DFT results

1. Al-terminated θ-CuAl2(110) / 7 atomic planes of N-terminated rock-salt TaN(111) / Al-terminated θ-CuAl2(110) junction, films in order from the bottom, supercell of 3/7/3 surface cells, strained ≤ 2.1% to match, close-packed rows of each film at 17° then 17° to those of the film below: r²SCAN (remark: an idealized interface; a layer is distorted or partly rebuilt) shortest N-Cu distance (between the TaN and the upper CuAl2) 3.08 Å, shortest Ta-Cu distance (between the TaN and the upper CuAl2) 2.51 Å